DFT results

| Crystal | Space group | Case | Theory | Remark | Defect formation energy [eV] |
|---|---|---|---|---|---|
| AuAgSr2O4 | C2/m | neutral Ag_Sr, 24-atom supercell, referenced to the pure elements | DFT (r2SCAN) | - | 6.77 |
| AuPtSr2N | P4/mmm | neutral V_Sr, 30-atom supercell, referenced to the pure elements | PET-OMat-S (machine-learned potential) | - | 2.30 |
| CuBaN | P-1 | neutral H_i, 36-atom supercell, referenced to the pure elements | vdW-DF2 | doubtful: it includes the strain energy of another functional's geometry | 0.59 |
| Ti2NbBa3O9 | P-3m1 | neutral Nb_Ba (site 1 of 2), 30-atom supercell, referenced to the pure elements | PET-MAD-S 1.6 (machine-learned potential) | - | 5.32 |
| In6Se3S2 | C2/m | neutral S interstitial, 33-atom cell, from the pure elements | MACE-MPA-0 (machine-learned potential) | - | 0.17 |
| FePt4PdP | P4/mmm | neutral Pt-on-Pd antisite, 28-atom cell, from the pure elements | GAM | not the ground state; doubtful: it includes the strain energy of another functional's geometry | -0.08 |
| Ni2Nb | I4/mmm | neutral Ni_Nb, supercell size: 27 atoms, chemical potential limit: Ni-rich | hybrid DFT (HSE06) | doubtful: it includes the strain energy of another functional's geometry | 1.15 |
| Zn6MgO7 | Imm2 | neutral O_i, 28-atom supercell, referenced to the pure elements | SCAN+rVV10 | doubtful: it includes the strain energy of another functional's geometry | 1.45 |
| CaNi2P2O8 | R-3 | neutral O vacancy (1-fold site), 52-atom cell, from the pure elements | hybrid DFT (HSE06) | doubtful: it includes the strain energy of another functional's geometry | 4.16 |
| V12Al3Ge | Pmmm | neutral V vacancy (site 3 of 5), 32-atom cell, from the pure elements | optB88-vdW | doubtful: it includes the strain energy of another functional's geometry | 2.19 |
| Ta3LaO9 | Pnma | neutral La_i, 52-atom supercell, referenced to the pure elements | AM05 | doubtful: it includes the strain energy of another functional's geometry | -0.35 |
| La3Pt4Ge2 | C2/m | neutral Ge interstitial, 27-atom cell, from the pure elements | DFT-LDA | doubtful: it includes the strain energy of another functional's geometry | -0.35 |
| AuPt3La2Si4 | P-4m2 | neutral Pt_Si (site 1 of 3), 30-atom supercell, referenced to the pure elements | PET-OMAD-S (machine-learned potential) | - | 1.18 |
| Mn2SCl2 | C2/m | neutral V_Cl, 30-atom supercell, referenced to the pure elements | r2SCAN+rVV10 | - | 4.54 |
| half-Heusler yttrium palladium bismuthide | - | neutral Y_Bi, 24-atom supercell, referenced to the pure elements | r2SCAN+D3(BJ)-ATM | - | 2.99 |
| TiZr2Se6 | - | neutral V_Se in a sheet, 36-atom supercell, referenced to the pure elements | hybrid DFT (HSE06) | doubtful: it includes the strain energy of another functional's geometry | 2.70 |
| W2B (tungsten hemiboride) | I4/mcm | neutral V_W, supercell size: 24 atoms, chemical potential limit: W-rich | optB88-vdW | doubtful: it includes the strain energy of another functional's geometry | 2.30 |
| LaKSiSe4 | P2_1 | neutral V_Se (site 1 of 4), 28-atom supercell, referenced to the pure elements | DFT (r2SCAN) | - | 2.43 |
| Ga6ScY2 | P-31m | neutral V_Sc, 54-atom supercell, referenced to the pure elements | DFT (PBEsol) | doubtful | 2.70 |
| NpSi2 (neptunium disilicide) | C2/c | neutral Si_i, supercell size: 24 atoms, chemical potential limit: Si-rich | hybrid DFT (HSE06) | doubtful: it includes the strain energy of another functional's geometry | 3.06 |
| Cs3H2F | P-3m1 | neutral Cs interstitial, 24-atom cell, from the pure elements | DFT (r2SCAN) | - | 2.85 |
| Pt2TaS3Se3 | P3m1 | neutral V_Pt (site 2 of 2), 36-atom supercell, referenced to the pure elements | SevenNet-0 (machine-learned potential) | doubtful: it includes the strain energy of another functional's geometry | 2.36 |
| LuScTa2O8 | C2 | neutral O vacancy (site 1 of 4), 24-atom cell, from the pure elements | DFT (r2SCAN) | - | 6.26 |
| Sn4Ge11Si | P3m1 | neutral Sn vacancy (site 4 of 4), 48-atom cell, from the pure elements | DFT (PBEsol) | doubtful: a label or description may not fit the structure that was computed | -0.45 |